Calculated properties

2H-tungsten diselenide, complex of a H interstitial and a Nb-on-W substitution, 2H polytype, at the measured lattice, charge 0, C2v symmetry, local vibrational mode: the 3rd highest of 4 by DFT (PBEsol) -> harmonic vibrational wavenumber 708 cm-1
OH-terminated α-cristobalite SiO₂(101) with 4.9 single Si-OH groups per nm², gain peak (mostly the antisymmetric C-H stretch of CH3 bonded to N; the higher in wavenumber of 2 such) in the infrared difference spectrum (after less before, reacting groups only, field normal to the surface, 20 cm-1 line width) of the step Zr-O-H* + Hf(NMe2)4 → Zr-O-Hf(NMe2)3* + HNMe2 (earlier: ZrCl4 binds at O-H and loses Cl as HCl, then H2O replaces the grafted group's Cl with OH, releasing HCl (three times)), cell area 1.6 nm² by r2SCAN+rVV10 (remark: such values missed their lab check in r2SCAN+rVV10; the product may have lower forms) -> ω_harm 3062 cm-1
Ge (germanium), complex of substitutional S and substitutional Bi, at the measured lattice, charge -1, Cs symmetry, local vibrational mode: the highest of 2, an asymmetric Ge-S-Ge stretch by r2SCAN meta-GGA -> harmonic vibrational wavenumber 374 cm-1, harmonic vibrational frequency (64-site supercell, single k-point) 381 cm-1, harmonic LVM frequency with the defect's S as S-34 instead of S-32 365 cm-1
amorphous InGaZnO₄ with a surface OH density of 6.9 nm⁻², loss peak (mostly the O-H stretch of OH bonded to Ga and In; the lower in wavenumber of 2 such) in the infrared difference spectrum (after less before, reacting groups only, field normal to the surface, 20 cm-1 line width) of the step O-H* + AlMe3 → O-AlMe2* + CH4, cell area 1.2 nm² by r2SCAN+rVV10 (remark: such values missed their lab check in r2SCAN+rVV10; one small patch, and a learned potential made the glass; the product may have lower forms) -> ω_harm 3773 cm-1
GaN (gallium nitride), complex of a Be interstitial and a Mg-on-Ga substitution, charge +1, Cs symmetry, local vibrational mode: the 3rd highest of 8, mostly of atoms other than the defect's Be, in a phonon gap by r2SCAN meta-GGA (remark: its lab check passed, but had no case like this) -> harmonic vibrational wavenumber 510 cm-1
hydroxylated monoclinic HfO2(-111), with 2.3 terminal OH and 2.3 bridging OH per nm², band of the Ta-Cl stretch of Cl bonded to Ta (one mode per cell) at the reacting site after the step O-H* + TaCl5 → O-TaCl4* + HCl, 1.3 nm² cell by DFT (PBEsol) (remark: such values missed their lab check in r2SCAN+rVV10; the product may have lower forms) -> ω_harm 368 cm-1
clean (0001) surface of ruthenium, band of the skeletal bend at Ru bonded to C and 9 Ru (mixed with the skeletal bend at CH2 bonded to C and three Ru; antisymmetric Ru-C stretch of CH2 bonded to C and three Ru; 2 modes per cell) at the reacting site after the step ZnEt* → Zn* + Et* (earlier: ZnEt2 dissociates at its bond to Et), cell area 1.0 nm² by rev-vdW-DF2 (remark: such values missed their lab check in r2SCAN+rVV10; the product may have lower forms) -> intensity-weighted harmonic frequency ΣI_iω_i/ΣI_i 311 cm-1
Si(100)-(2×1), with one H on each dimer atom, band of the C-C stretch of CH bonded to two C (mixed with the bend of CH bonded to two C; the highest in wavenumber of 3 such; one mode per cell) at the reacting site after the step Si-H* + CoCp2 → Si-C5H5* + CoH(C5H5), 1.2 nm² cell by r2SCAN+rVV10 (remark: the product may have lower forms) -> ω_harm 1577 cm-1, harmonic frequency of the deuterated isotopologue (D replacing H) 1518 cm-1
H₂S/zb-ZnS(110) (one molecule per top-layer Zn, 1/3 dissociated into SH and H), band of the less bonded S-H stretch of hydrogen-bonded SH2 bonded to Zn (one mode per cell) at the reacting site before the step S-H* + HfCl4 → S-HfCl3* + HCl, cell area 1.2 nm² by rev-vdW-DF2 -> ω_harm 2329 cm-1
β-Si3N4(0001) with 6.0 OH and 6.0 NH per nm², loss peak (mostly the O-H stretch of hydrogen-bonded OH bonded to Si) in the infrared difference spectrum (after less before, reacting groups only, field normal to the surface, 20 cm-1 line width) of the step O-H* + Hf(NMe2)4 → O-Hf(NMe2)3* + HNMe2, 1.5 nm² cell by r2SCAN+rVV10 (remark: such values missed their lab check in r2SCAN+rVV10; the product may have lower forms) -> ω_harm 3610 cm-1
clean (111) surface of aluminum, band of the rock of CH3 bonded to N (the 3rd highest in wavenumber of 4 such; 2 modes per cell) at the reacting site after the step SiMe3(NMe2) → SiMe3* + NMe2*, cell area 1.1 nm² by r2SCAN+rVV10 (remark: such values missed their lab check in r2SCAN+rVV10; the product may have lower forms) -> intensity-weighted harmonic frequency ΣI_iω_i/ΣI_i 1080 cm-1, harmonic frequency of the deuterated isotopologue (D replacing H) 829 cm-1
clean (111) surface of rhodium, band of the rock of CH3 bonded to C (mixed with the twist of CH2 bonded to C and Zn; twist of CH2 bonded to C and Rh; the highest in wavenumber of 4 such; 2 modes per cell) at the reacting site after the step ZnEt2 → ZnEt* + Et*, cell area 1.0 nm² by DFT (PBEsol) (remark: such values missed their lab check in r2SCAN+rVV10; the product may have lower forms) -> intensity-weighted harmonic frequency ΣI_iω_i/ΣI_i 1163 cm-1
hydroxylated α-Al₂O₃(0001) with a bridging OH density of 15.3 nm⁻², band of the bend of OH bonded to two Al and Zn (mixed with the bend of OH bonded to two Al; the highest in wavenumber of 3 such; one mode per cell) at the reacting site after the step O-SiMe3* + ZnEt2 → O-ZnEt* + SiMe3Et (earlier: SiMe3(NMe2) binds at O-H and loses NMe2 as HNMe2), cell area 1.4 nm² by DFT (PBEsol) (remark: such values missed their lab check in r2SCAN+rVV10; another conformer than in r2SCAN+rVV10; the product may have lower forms) -> ω_harm 1105 cm-1
α-quartz GeO2 in P3121, P on Ge's site next to a vacancy of O, charge -1, C1 symmetry, local vibrational mode: the 3rd highest of 7, mostly of atoms other than the defect's P, in a phonon gap by r2SCAN meta-GGA (remark: its lab check passed, but had no case like this) -> harmonic vibrational wavenumber 678 cm-1, harmonic wavenumber after ¹⁶O → ¹⁸O isotopic substitution of one oxygen atom 1.58 Å from the defect's phosphorus 662 cm-1
InP (indium phosphide), complex of an O-on-P substitution and an O-on-P substitution, charge 0, C2v symmetry, local vibrational mode: the 5th highest of 5, shared by the defect's O and O, in a phonon gap by r2SCAN meta-GGA (remark: its lab check passed, but had no case like this) -> harmonic vibrational wavenumber 205 cm-1, harmonic wavenumber ν̃ of the doubly ¹⁸O-labelled defect (both ¹⁶O replaced) 196 cm-1